Mn2O(PO4) (space group P-1) was studied in HSE06, where its maximum absolute local magnetic moment on Mn (atomic-sphere integration) equals 4.21 μB. Within r2SCAN+U+rVV10 shifted to the HSE06 gap, TlGeVBr₆ (space group P312) is found to have a refractive index in the long-wavelength limit of 2.24, an ε∞ of 5.02, a refractive index n (λ = 589 nm) of 1.93, a static electronic birefringence of 0.190, a 589 nm birefringence of 0.464 and a photon energy hν at the 1 per micron onset of direct absorption of 1.58 eV. Cu₂Pd₇Ca₃ (space group R3̄m) was studied in r²SCAN, where its shortest Pd–Cu bond length equals 2.56 angstrom, its closest Pd–Pd contact distance equals 2.68 angstrom, its shortest Ca–Pd bond length equals 3.09 angstrom and its shortest Ca–Cu bond length equals 3.11 angstrom. Nb₇Ta₅ (space group Cmmm) was studied in r²SCAN, where its width of the hyperbolic region equals 0.00 eV and its mean ε2 over 800–2500 nm (interband only, no Drude term) equals 13. InTeBr (space group P2₁/c) was studied in r2SCAN+rVV10, where its elastic modulus c11 equals 21.6 GPa, its elastic modulus c12 equals 9.6 GPa, its elastic modulus c13 equals 10.9 GPa, its elastic modulus c22 equals 45.9 GPa, its elastic modulus c23 equals 15.6 GPa and its elastic modulus c33 equals 33.8 GPa. Within r²SCAN, CaNiRuGe2 (space group I-4m2) is found to have a wavelength of the reflectance dip of 490 nm and a reflectivity at the bottom of the spectral dip of 36 %. Within r²SCAN, Au₄CuTa (space group P4/mmm) is found to have a size of the Cu NMR quadrupolar coupling CQ of 4.33 MHz and a frequency of the uppermost Cu NQR line of 2.17 MHz. Within r2SCAN shifted to the HSE06 gap + spin-orbit coupling, ScBi₂O₄I (space group P4/mmm) is found to have a calculated absorption threshold measured from the band-gap energy of 0.41 eV, a photon energy hν at the 10 per micron onset of direct absorption of 2.95 eV, an α at 589 nm (direct transitions only) of 0.00 per μm and an ideal solar cell efficiency for a 0.5 μm thick absorber with direct absorption only of 13.1 %.